## tungsten (110) deposited on Mo-terminated A15-type trimolybdenum silicide (110)
r²SCAN+rVV10 results
work of separation: 5.17 J/m²
work of adhesion (at most twice the metal's surface energy): 5.17 J/m²
contact angle: 71 degrees
spacing: 1.92 Å

## I41/a ZrGeO4(001) on Pca21 ZrO2(100)
r²SCAN+rVV10 results
work of separation: 3.26 J/m²
shortest distance across: 2.12 Å
interface dipole: -0.10 eV

## nickel monosilicide (111) grown on V2GaC (0001)
r²SCAN+rVV10 results
work of separation: 4.88 J/m²
shortest distance across: 2.40 Å
contact potential: -0.08 eV

## InGaN2 (100) [wurtzite (11-20)] grown on potassium telluride (110)
r²SCAN+rVV10 results
work of separation: 0.66 J/m²
shortest distance across: 2.81 Å
interface dipole: 0.87 eV

## tin dioxide (100) grown on barium orthovanadate (01-12)
r²SCAN+rVV10 results
work of separation: 1.00 J/m²
shortest distance across: 2.01 Å
interface dipole: 1.51 eV

## vanadium nitride (100) grown on magnesium germanide (110)
r²SCAN+rVV10 results
remark: this method failed a lab check: work of separation
work of separation: 1.08 J/m²

## Pnma CaTiO3(100) on I-42m NiSi3P4(102)
r²SCAN+rVV10 results
work of separation: 1.33 J/m²
shortest distance across: 1.67 Å
interface dipole: -1.57 eV

## vanadium aluminum carbide (0001) grown on tungsten disulfide (0001)
r²SCAN+rVV10 results
remark: this method failed a lab check: work of separation
work of separation: 1.90 J/m²

## YPd3 (110) grown on polonium (110)
r²SCAN+rVV10 results
work of separation: 2.27 J/m²
shortest distance across: 2.71 Å
contact potential: -0.15 eV

## dysprosium dihydride (110) grown on SrSn (010)
r²SCAN+rVV10 results
work of separation: 1.34 J/m²
shortest distance across: 2.51 Å
contact potential: -0.34 eV

## scandium disilicate (010) grown on beryllium oxide (10-10)
r²SCAN+rVV10 results
work of separation: 1.46 J/m²
shortest distance across: 1.67 Å
interface dipole: -1.58 eV

## potassium bromide (100) grown on strontium selenide (100)
r²SCAN+rVV10 results
work of separation: 0.60 J/m²
shortest distance across: 3.21 Å
interface dipole: -0.47 eV

## Sc5Ge3 (10-10) grown on Ir2Si (100)
r²SCAN+rVV10 results
work of separation: 4.92 J/m²
shortest distance across: 2.50 Å
contact potential: -1.55 eV

## indium antimonide (100) grown on iron(II) fluoride (001)
r²SCAN+rVV10 results
work of separation: 0.78 J/m²
shortest distance across: 2.32 Å
interface dipole: 0.17 eV

## calcium sulfide (100) grown on tetragonal zirconia (001)
r²SCAN+rVV10 results
work of separation: 0.55 J/m²
shortest distance across: 2.50 Å
interface dipole: -0.56 eV

## Pd16S7 (110) grown on tin telluride (110)
r²SCAN+rVV10 results
remark: this method failed a lab check: work of separation
work of separation: 1.78 J/m²

## beryllium oxide (10-10) grown on iron trigallide (111)
r²SCAN+rVV10 results
work of separation: 0.66 J/m²
shortest distance across: 2.02 Å
interface dipole: -0.29 eV

## technetium (10-10) grown on Ti9Se2 (010)
r²SCAN+rVV10 results
work of separation: 3.31 J/m²
shortest distance across: 2.39 Å
contact potential: 0.55 eV

## V3B4 (001) grown on Hf2N2S (0001)
r²SCAN+rVV10 results
remark: this method failed a lab check: work of separation
work of separation: 3.57 J/m²

## tin (100) deposited on matlockite-type lanthanum oxychloride (001)
r²SCAN+rVV10 results
remark: this method failed a lab check: a work of adhesion's change between two substrates
work of separation: 0.30 J/m²
work of adhesion (at most twice the metal's surface energy): 0.30 J/m²
contact angle: 120 degrees

## Pm-3m NbIr3(111) on P-3m1 CaMg2Bi2(0001)
r²SCAN+rVV10 results
remark: this method failed a lab check: work of separation
work of separation: 2.06 J/m²

## zirconium monogermanide (010) grown on MgPdF6 (01-12)
r²SCAN+rVV10 results
remark: this method failed a lab check: work of separation
work of separation: 6.03 J/m²

## RuAl2 (001) grown on indium monoselenide (0001) [P6_3/mmc]
r²SCAN+rVV10 results
work of separation: 0.66 J/m²
shortest distance across: 2.56 Å
interface dipole: -0.07 eV

## titanium diantimonide (112) grown on magnesium fluoride (101)
r²SCAN+rVV10 results
remark: this method failed a lab check: work of separation
work of separation: 0.53 J/m²

## F-43m GaP(110) on I-42d CuGaS2(110)
r²SCAN+rVV10 results
work of separation: 1.69 J/m²
shortest distance across: 2.22 Å
interface dipole: -0.11 eV

## Pm-3m MgAg(100) on R-3m ScAlCO(01-12)
r²SCAN+rVV10 results
remark: this method failed a lab check: work of separation
work of separation: 1.37 J/m²

## nickel germanide (001) grown on sodium (110)
r²SCAN+rVV10 results
work of separation: 1.37 J/m²
shortest distance across: 2.71 Å
contact potential: 1.62 eV

## gold (111) deposited on C40-type niobium disilicide (0001)
r²SCAN+rVV10 results
work of separation: 2.62 J/m²
work of adhesion (at most twice the metal's surface energy): 2.45 J/m²
contact angle: 0 degrees
spacing: 2.14 Å

## titanium nitride (001) deposited on ThH2-type diplatinum silicide (112)
r²SCAN+rVV10 results
work of separation: 1.92 J/m²
work of adhesion (at most twice the metal's surface energy): 1.92 J/m²
contact angle: 85 degrees
spacing: 2.59 Å

## bismuth selenide (0001) grown on MgB9N (10-11)
r²SCAN+rVV10 results
work of separation: 1.24 J/m²
shortest distance across: 2.07 Å
interface dipole: 0.05 eV

## Pnma NiSi(001) on Pnma HfSi(210)
r²SCAN+rVV10 results
work of separation: 3.27 J/m²
shortest distance across: 2.27 Å
contact potential: 0.29 eV

## Cu(111) on KBr(110) (rock salt structure)
r²SCAN+rVV10 results
remark: this method failed a lab check: a work of adhesion's change between two substrates
work of separation: 0.48 J/m²
work of adhesion (at most twice the metal's surface energy): 0.48 J/m²
contact angle: 138 degrees